formula, symmetry, case, method, remark, result
Hf3Nb3Pd4Al6, Amm2, -, HSE12s, -, calculated bandgap energy 0.00 eV
(10-10)-oriented PdAuIn2 surface, P-3m1, 7.3 Å thick film, BEEF-vdW, -, E_vac − E_F 4.10 eV
Ag2CuSiS4, I-4, "Sb_Cu, 1 in every 4 substituted", PBEsol, -, energy of substitution 0.61 eV
Ti3VSi2Ge2, Pmmm, "neutral Ge vacancy, 32-atom cell", r2SCAN, -, electronic density of states near the Fermi level (within about 0.4 eV) 0.668 states/eV per atom
(100)-oriented Ni2GaGe2 surface, Pmmn, 4.0 Å thick film, HSE06, doubtful: it includes the strain energy of another functional's geometry, γ_surf 1.04 J/m2
La2Pd2O5, P42/m, "Au substituting for Pd, 1 in 8", PBEsol, -, energy of substitution 1.61 eV
(110)-oriented Hf2CN surface, P4/nmm, 9.1 Å thick film, mBEEF, doubtful, E_vac − E_F 2.85 eV
BaMg6Ag4, P-6m2, -, WC, -, electronic density of states near the Fermi level (within about 0.4 eV) 0.530 states/eV per atom
CaIn2S4, I422, -, PBEsol, -, direction-averaged hole mass m_h (harmonic mean) 0.714 m_0
CsRb2Au3As2, C2/m, -, N12, -, V/N 30.7 Å^3/atom
(001)-oriented CaPtP surface, P213, 9.3 Å thick film, r²SCAN+SOC, -, γ_surf 1.06 J/m2
Sr2YAg2, P4/mbm, "Au substituting for Ag, 1 in 12", rev-vdW-DF2, doubtful: it includes the strain energy of another functional's geometry, energy of substitution -1.14 eV